Calculated properties

We ran HSE06 on r2SCAN+rVV10 geometries on 2H-MoSe2 (P63/mmc) with F on 6.25% of the Se sites (2.0×10²¹ cm⁻³) (bulk layered crystal, periodic array of neutral dopants, at the undoped r2SCAN+rVV10 lattice, site symmetry m, no spin-orbit coupling) (remark: not checked against measurements; another form is close in energy, and other methods may prefer it; the conduction band edge is ill-defined) and found that its shift on doping of the lowest level into which the conduction band edge splits (majority spin) is -0.078 eV, its spectral weight of the lowest level into which the conduction band edge splits (majority spin) is 28 %, its shift on doping of the second-lowest level into which the conduction band edge splits (majority spin) is 0.000 eV, its spectral weight of the second-lowest level into which the conduction band edge splits (majority spin) is 19 %, its shift on doping of the third-lowest level into which the conduction band edge splits (majority spin) is 0.111 eV and its spectral weight of the third-lowest level into which the conduction band edge splits (majority spin) is 18 %.

When 2H-phase MoTe2 (P63/mmc) with 4.17% Os-for-Mo substitution (dopant concentration 5.4×10²⁰ cm⁻³) (bulk van der Waals crystal, ordered neutral dopants, lattice fixed at undoped-host r2SCAN+rVV10 values, mm2 (C2v) site, without spin-orbit coupling) is calculated with HSE06 on r2SCAN+rVV10 geometries (remark: not checked against measurements), the shift on doping of the lowest level into which the conduction band edge splits is -0.054 eV, the spectral weight of the lowest level into which the conduction band edge splits is 21 %, the shift on doping of the second-lowest level into which the conduction band edge splits is 0.024 eV, the spectral weight of the second-lowest level into which the conduction band edge splits is 56 %, the shift on doping of the third-lowest level into which the conduction band edge splits is 0.213 eV and the spectral weight of the third-lowest level into which the conduction band edge splits is 14 %.

When cubic SiC (3C, F-43m) with 6.25% of the carbon atoms replaced by magnesium (3.0×10²¹ cm⁻³) (neutral impurities periodically arranged on sites of 3m symmetry, undoped crystal's r2SCAN cell dimensions, no spin-orbit interaction) is calculated with HSE06 on r2SCAN geometries (remark: not checked against measurements; another form is close in energy, and other methods may prefer it; the conduction band edge is ill-defined), the shift on doping of the lowest level into which the conduction band edge splits is -0.574 eV, the spectral weight of the lowest level into which the conduction band edge splits is 22 %, the shift on doping of the second-lowest level into which the conduction band edge splits is -0.033 eV, the spectral weight of the second-lowest level into which the conduction band edge splits is 42 %, the shift on doping of the third-lowest level into which the conduction band edge splits is 0.154 eV and the spectral weight of the third-lowest level into which the conduction band edge splits is 30 %.

We ran LAK on r2SCAN geometries on S-substituted Si3Ge (P-4m2, 6.25% of Ge atoms replaced, dopant density 7.5×10²⁰ cm⁻³) (neutral dopants arranged periodically in an ordered alloy, fixed undoped r2SCAN cell, without spin-orbit interaction) (remark: not checked against measurements; its carriers are neither clearly free nor bound; the conduction band edge is ill-defined) and found that its shift on doping of the lowest level into which the conduction band edge splits is -0.351 eV, its spectral weight of the lowest level into which the conduction band edge splits is 65 %, its shift on doping of the second-lowest level into which the conduction band edge splits is 0.207 eV and its spectral weight of the second-lowest level into which the conduction band edge splits is 24 %.

We ran LAK on r2SCAN geometries on AlN:Sn (P63mc, [Sn] = 3.0×10²¹ cm⁻³, 6.25% of Al sites) (periodic dopants in charge state q = 0, undoped lattice parameters from r2SCAN, w/o SOC) (remark: not checked against measurements; the conduction band edge is ill-defined) and found that its shift on doping of the lowest level into which the conduction band edge splits (majority spin) is -2.109 eV, its spectral weight of the lowest level into which the conduction band edge splits (majority spin) is 40 %, its shift on doping of the second-lowest level into which the conduction band edge splits (majority spin) is 0.296 eV and its spectral weight of the second-lowest level into which the conduction band edge splits (majority spin) is 47 %.

When MgZnO2 (Pmc21) with Sb replacing 6.25% of the Zn atoms, i.e. 1.3×10²¹ Sb atoms per cm³ (ordered alloy, periodic neutral dopants, undoped r2SCAN lattice, site symmetry m, no SOC) is calculated with LAK on r2SCAN geometries (remark: not checked against measurements; another form is close in energy, and other methods may prefer it), the shift on doping of the lowest level into which the conduction band edge splits is -2.051 eV, the spectral weight of the lowest level into which the conduction band edge splits is 18 %, the shift on doping of the second-lowest level into which the conduction band edge splits is 0.347 eV and the spectral weight of the second-lowest level into which the conduction band edge splits is 76 %.

When 2H-phase MoTe2 (P63/mmc) with 2.08% C-for-Te substitution (dopant concentration 5.4×10²⁰ cm⁻³) (bulk layered material, ordered neutral dopants, lattice constants fixed at pristine r2SCAN+rVV10 values, SOC neglected) is calculated with r2SCAN on r2SCAN+rVV10 geometries (remark: not checked against measurements), the shift on doping of the lowest level into which the conduction band edge splits is -0.237 eV, the spectral weight of the lowest level into which the conduction band edge splits is 20 %, the shift on doping of the second-lowest level into which the conduction band edge splits is 0.054 eV, the spectral weight of the second-lowest level into which the conduction band edge splits is 58 %, the shift on doping of the third-lowest level into which the conduction band edge splits is 0.132 eV and the spectral weight of the third-lowest level into which the conduction band edge splits is 8 %.

We ran TASK on r2SCAN geometries on diamond (Fd-3m) with N on 3.12% of the C sites (5.5×10²¹ cm⁻³) (periodic array of neutral dopants, at the undoped r2SCAN lattice, site symmetry 3m, no spin-orbit coupling) (remark: not checked against measurements; the conduction band edge is ill-defined) and found that its shift on doping of the lowest level into which the conduction band edge splits (minority spin) is -0.491 eV, its spectral weight of the lowest level into which the conduction band edge splits (minority spin) is 66 %, its shift on doping of the second-lowest level into which the conduction band edge splits (minority spin) is 0.401 eV and its spectral weight of the second-lowest level into which the conduction band edge splits (minority spin) is 23 %.